DFT results

As₄S₃Se₃, two-dimensional (2D) nanosheet, +2% uniaxial strain along a shortest lattice vector / PBE (remark: doubtful) / E_vac − E_CBM 3.7 eV
HfZrSe10, sheet, +1% biaxial strain in its plane / r²SCAN+SOC / E_vac − E_CBM 5.2 eV
In₂SSe, two-dimensional (2D) nanosheet, +2.4% uniaxial strain along a shortest lattice vector / HSE06@PBE (remark: doubtful) / E_vac − E_CBM 4.5 eV
GeHgTe₂, two-dimensional (2D) nanosheet, +2.4% biaxial strain in its plane / r²SCAN+D3(BJ) (remark: doubtful) / E_vac − E_CBM 5.1 eV
cadmium bromide (CdBr₂), two-dimensional (2D) nanosheet / HSE06 / E_vac − E_CBM 3.9 eV
zirconium disulfide (ZrS₂), two-dimensional (2D) nanosheet / HSE06 / E_vac − E_CBM 5.0 eV
HfS2, sheet, +2% uniaxial strain along a shortest lattice vector / RPBE / E_vac − E_CBM 5.0 eV
BiGeS₄Sb, two-dimensional (2D) nanosheet / rev-vdW-DF2 (remark: doubtful) / E_vac − E_CBM 6.2 eV
BiSbSeTe₂, two-dimensional (2D) nanosheet / rVV10 (remark: doubtful) / E_vac − E_CBM 4.7 eV
OSe₃W₂, two-dimensional (2D) nanosheet / PBEsol (remark: doubtful) / E_vac − E_CBM 3.3 eV
InGaS₃ (indium gallium sulfide), two-dimensional (2D) nanosheet / PBEsol+SOC (remark: doubtful) / E_vac − E_CBM 6.0 eV
BiSbS3, sheet / HSE06 (remark: doubtful) / E_vac − E_CBM 5.1 eV
WMo₃O₁₂ (tungsten molybdenum oxide), two-dimensional (2D) nanosheet / LDA (remark: doubtful) / E_vac − E_CBM 8.3 eV
BiGeInTe₄, two-dimensional (2D) nanosheet, +1% biaxial strain in its plane / PBE (remark: doubtful) / E_vac − E_CBM 4.5 eV
HfS₂Se₂Zr, two-dimensional (2D) nanosheet, +1.5% biaxial strain in its plane / r²SCAN / E_vac − E_CBM 5.1 eV
arsenic telluride (As₂Te₃), two-dimensional (2D) nanosheet / rSCAN / E_vac − E_CBM 3.7 eV